Calculated properties

According to rev-vdW-DF2, the band of the bend of SiH bonded to two Si and Sn (the lower in wavenumber of 2 such; one mode per cell) at the reacting site after the step SiH4(g) → SiH3* + H* (at the two atoms of one dimer (bare Si and bare Sn)) on clean 2×1-reconstructed Si(001) surface (in-plane cell area of 2.4 nm²) (remark: not checked against measurements; the product may have lower forms) has an IR intensity per cell with the field normal to the surface of 0.5 km/mol.
According to transition-state theory on optB88-vdW//r2SCAN+rVV10, trichloro(cyclopentadienyl)hafnium adsorbed on a-SiO2 with an OH site density of 4.1 sites/nm² (A = 1.45 nm² per cell) (remark: not checked against measurements; one patch of a glass that a learned potential made; the slab has a lower form) has an Arrhenius activation energy for molecular desorption (250 °C) of 1.00 eV, a log10 of the rate coefficient for molecular desorption in s⁻¹ at 150 °C of 7.1, a log10 of the rate coefficient for molecular desorption in s⁻¹ at 250 °C of 9.4, a log10 of the rate coefficient for molecular desorption in s⁻¹ at 350 °C of 10.9 and a log10 of the rate coefficient for molecular desorption in s⁻¹ at 450 °C of 12.0.
At the RPBE//r2SCAN+rVV10 level, the reaction H2S(g) → S(surface) + H2(g) on S-covered Mo(110) at a coverage of 3.6 S atoms/nm², starting from the clean surface (surface area of 0.84 nm² per cell) (remark: r2SCAN+rVV10 missed its lab check) shows a mean energy change of the reaction on going from zero to this coverage of -2.64 eV.
According to ωB97X-D3(BJ), the gas-phase silylation Ru(EtCp)2 + SiH4 → Ru(EtCp)(SiH3) + EtCpH (EtCpH: 1-ethylcyclopentadiene) has an entropy change at 298 K and 1 bar from the separated reactants to the singlet activated complex of step 2 of 2 of -151.4 J/(mol K) and a ZPE(TS) − ΣZPE(separated reactants) for step 2 of 2 on the singlet path of 2.5 kJ/mol.
At the TASK level, oxygen vacancy near the a-Al2O3/a-In3GaZn2O8 interface (distance to interface 1 = 2.3 Å, in a-In3GaZn2O8, nearest neighbors 2 × Ga, 1 × Zn) (remark: one site in one model; a metastable level in HSE06; the glass itself may hold the carrier; not converged with the cell's size; the same calculation in HSE06 missed its lab check) shows a trap energy ET − EV for the +1/0 transition, with respect to the a-In3GaZn2O8 valence band of 1.31 eV.
According to DFT-r2SCAN, Ni interstitial at the c-type screw TD in gallium nitride (P63mc) (b = [0001], u = [0001], lowest-energy core of those found, linear defect density 1/(10.4 Å)) (remark: this method missed its lab check in Si) has a binding energy to the dislocation in charge state +1 (positive = attractive) of 4.02 eV and a binding energy to the dislocation in charge state 0 (positive = attractive) of 4.15 eV.
According to ωB97M-V//ωB97X-D3(BJ), the gas-phase dissociation Fe(CO)4(CNMe)⁺ → Fe(CO)3(CNMe)⁺ + CO (CNMe: methyl isocyanide) (remark: not checked against measurements; far from the other functionals; the double hybrid and the other functionals disagree; a ground state's spin is unsure) has a ΔE_diss(0 K) of 0.96 eV.
According to PBE0-D3(BJ), gaseous ScCl2(NEtMe) has a central-atom-to-ligand Sc-Cl distance of 2.313 Å, a central-atom-to-ligand Sc-N distance of 1.936 Å, a q(Sc) of the central atom, IAO of 1.31 e and a net Bader charge on the Sc center of 1.97 e.
At the optB88-vdW//rev-vdW-DF2 level, the reaction Ti(CH3)CpCl2* → TiCpCl2* + CH3* on Al-terminated Al3Ti(110) (remark: this method puts whole depositions too far uphill) shows an energy of reaction with all species adsorbed separately of -0.66 eV.
According to HSE06 on r2SCAN geometries, a Zn atom (bonded to 4 O at 1.89 to 2.02 Å) in amorphous indium gallium zinc oxide with an atomic ratio of In:Ga:Zn = 3:2:1 (quenched, defect-free, sample ID 2) (remark: such values missed their lab check; a learned potential made the glass; the sign means little, as η is near 1) has a ⁶⁷Zn quadrupolar coupling constant C_Q of 18.3 MHz.
According to PBE0-D3(BJ)//ωB97X-D3(BJ), the gas-phase dissociation TiClI → TiCl + I (remark: not checked against measurements) has a D_0 of 3.56 eV.
According to DFT-r2SCAN, amorphous Ga-Zn-O (Ga:Zn = 1:2) (remark: a learned potential made the glass) has a fraction of O with CN = 2 of 0 %, a fraction of O with CN = 3 of 49 %, a fraction of O with CN = 4 of 51 % and a fraction of O with CN = 5 of 0 %.
At the PBE0-D3(BJ) level, gaseous [LaH3]2 shows an electric dipole moment of 0.01 D, an ε_HOMO of -6.38 eV, a calculated E_gap (HOMO-LUMO) of 4.59 eV, a zero point energy of 86.0 kJ/mol, a S°(298 K) of 311 J/(mol K) and a calculated harmonic wavenumber of the strongest IR absorption band of 1271 cm-1.
According to RPBE, a Si₂Ge≡Si• centre near the HfO2/SiO2/Si0.75Ge0.25(001) interface, Si0.75Ge0.25 pseudomorphically strained to Si (0.4 Å into the Si0.75Ge0.25 from interface 1, the upper (001) face of Si0.75Ge0.25 against SiO2, total charge 0, reaction: Si-H → bare Si + H in a nearby bond) (remark: one path at one site in one model; the products have a lower arrangement; the same calculation in HSE06 missed its lab check) has a reverse barrier of 0.46 eV and a reaction energy of 1.82 eV.
According to PBE0-D3(BJ)//ωB97X-D3(BJ), the gas-phase dissociative ionization e⁻ + Cu(hfac)(vtms) → Cu(hfac)⁺ + SiMe3(vinyl) + 2 e⁻ (hfac: hexafluoroacetylacetonato, vtms: vinyltrimethylsilane) (remark: not checked against measurements; the double hybrid and the other functionals disagree) has a 0 K thermochemical threshold energy of 10.54 eV.
According to r2SCAN on r2SCAN+rVV10 geometries, the adsorbed product of the step O-H* + HfCl4 → O-HfCl3* + HCl on hydroxylated (111)-oriented MgO slab with 13.1 bridged OH groups per nm² (at a coverage of 1.09/nm²) (remark: the product may have lower forms) has a change in vacuum level on adsorption (after minus before) of 3.38 eV.
According to TASK on r2SCAN geometries, β-phase Ga2O3 (C2/m) doped on Ga sites to Sn/(Sn + Ga) = 2.5 at.% (9.5×10²⁰ Sn atoms/cm³) (neutral dopant in a periodic supercell, site coordinated by 6 O, undoped r2SCAN lattice parameters, without SOC) (remark: the same calculation in HSE06 missed its lab check) has a calculated change in Eg with doping (host-like valence edge to host-like conduction edge) of -0.098 eV.
According to r2SCAN+rVV10//rev-vdW-DF2, the reaction 1/2 IrSi(s) + Ir(C2H4)2Cp(g) → 1/2 Ir3Si(s) + 23/4 C(s) + 13/4 CH4(g) (remark: this method missed its lab check, putting depositions too far uphill) has a reaction energy without zero-point or thermal corrections of -5.34 eV, a reaction free energy ΔG(T = 200 °C, pi = 1 bar for each gas) of -6.64 eV, a reaction free energy ΔG(T = 300 °C, pi = 1 bar for each gas) of -6.89 eV and a reaction free energy ΔG(T = 400 °C, pi = 1 bar for each gas) of -7.12 eV.
At the LDA + Landauer transport level, Mn substituting for Cu at the (211) twin boundary in θ-CuAl2 (1.36 solute atoms per nm²) (remark: the same calculation in r2SCAN missed its lab check on pure metals' clean boundaries; may include another fault beside the boundary; what a magnetic solute adds depends strongly on the functional; the functionals differ on the solute's moment; may not be converged) shows an AR_↑ of 1.91 fΩ m² and an AR_↓ of 2.02 fΩ m².
According to rev-vdW-DF2, the H-transfer step from adsorbed CH3CH2CH2CH to the Rh(111) surface, CH3CH2CH2CH* → CH3CH2CH2C* + H* has a breaking C-H bond distance at the TS of 1.41 Å, a magnitude of the imaginary vibrational wavenumber at the saddle point, slab kept rigid of 309 cm-1, a transition-state net Bader charge of the adsorbate of -0.17 e and a ΔZPE‡ (forward) of -0.07 eV.
At the r2SCAN with semicore states level, an In atom (bonded to 6 O at 2.10 to 2.46 Å) in amorphous indium gallium zinc oxide with an atomic ratio of In:Ga:Zn = 4:2:3 (quenched, defect-free, sample ID 2) (remark: such values missed their lab check, which had only other elements; a learned potential made the glass) shows a ¹¹⁵In NMR quadrupolar coupling parameter C_Q of -219 MHz.
According to r2SCAN+rVV10, the reaction S(surface) + HCl(g) + 1/2 H2(g) → Cl(surface) + H2S(g) on monolayer MoS2, after replacing 1.4 S per nm² by Cl (1.40 nm² cell) (remark: not checked against measurements) has a mean energy change of the reaction on going from zero to this coverage of 1.68 eV.
At the rev-vdW-DF2 level, adsorbed CH3C(O)CC(CH3)O on Al/Ni-terminated NiAl(110) shows a net Bader charge of the adsorbate of -1.32 e, a work function change upon adsorption at one adsorbate per 0.94 nm² of -0.93 eV and a highest adsorbate normal-mode frequency (harmonic approximation) of 3078 cm-1.
At the rev-vdW-DF2 level, the reaction Ru(CH2CCH2)* → Ru* + CH2CCH2* on Ru(0001) (remark: this method missed its lab check) shows a forward barrier Ea,fwd, referenced to the adsorbed reactant of 0.27 eV.
According to r2SCAN+rVV10 on rev-vdW-DF2 geometries, an ordered monolayer of the phosphonic acid C4H11O3P (R-PO(OH)2 → RPO3* + H2, R = butyl) on clean copper (111) surface (3.64 molecules/nm², 1 per cell) (remark: this kind of calculation missed its lab check; such changes were mostly too negative) has a work-function modification Δϕ due to the coating of -0.73 eV.
According to optB88-vdW//rev-vdW-DF2, H loss from Si3H8* to give SiH3SiH2SiH2* and H* on the Si-terminated (111) facet of C54-type TiSi2 already carrying 8.8 Si adatoms per nm² (in-plane cell area 1.36 nm²) (remark: the same calculation in rev-vdW-DF2 missed its lab check on clean surfaces' barriers; it binds differently on the clean surface) has a ΔEa,app (covered − clean), with gas-phase reference states of 0.71 eV.
According to harmonic free energies on r2SCAN+rVV10//rev-vdW-DF2, Si-terminated Mo5Si3(110) with an adlayer of O atoms (in-plane cell area 1.01 nm²) (remark: not checked against measurements; rough, and ignores reactions; a lower bound, as no denser layer was counted) has a thermodynamic equilibrium coverage (T = 200 °C, p = 10 Pa O2) of 23.9 per nm², a thermodynamic equilibrium coverage (T = 300 °C, p = 10 Pa O2) of 23.9 per nm² and a thermodynamic equilibrium coverage (T = 400 °C, p = 10 Pa O2) of 23.9 per nm².
At the PBE0-D3(BJ)//ωB97X-D3(BJ) level, gaseous BMeEt (name: ethyl(methyl)boron) (remark: not checked against measurements) shows a vertical IE of 7.25 eV, an EA (adiabatic) of -0.01 eV and a VDE of the anion of 0.21 eV.
At the RPBE on rescaled PBEsol geometries level, a free-standing 0.2 nm thick (0001) film of Co (P63/mmc) (1 atomic layer) (remark: not checked against measurements) shows a per-atom excess energy E_exc vs. bulk (0 K) of 1.391 eV/atom and an excess energy per unit nominal surface area at 0 K of 2.04 J m⁻².
According to rev-vdW-DF2, an adlayer of Cp on Al-terminated γ-TiAl(110) (in-plane cell area 1.37 nm²) (remark: the surface itself rearranges) has an electron work function at a surface coverage of 5.1 nm⁻² of 4.38 eV and a mean atoms-in-molecules (Bader) net charge per adsorbate at 5.1 per square nanometre of -1.10 e.
At the B2GP-PLYP-D3(BJ)//ωB97X-D3(BJ) level, gaseous WCp(CO)2(NO) (name: dicarbonyl(cyclopentadienyl)(nitrosyl)tungsten) (remark: not checked against measurements) shows a vertical first electron affinity of -0.12 eV.
According to harmonic transition-state theory on rev-vdW-DF2, the conversion of adsorbed Hf(NH)Cl to adsorbed Hf(HCl)N on the Hf/N-terminated HfN(100) surface (remark: this method missed its lab check on barriers; the program warned about an electronic state; probably too high; no saddle, and the path may rise further; a reactant or product has no intact minimum) has a log10(kf/s⁻¹) at 200 °C of -19.5, a log10(kf/s⁻¹) at 300 °C of -13.5 and a log10(kf/s⁻¹) at 400 °C of -9.3.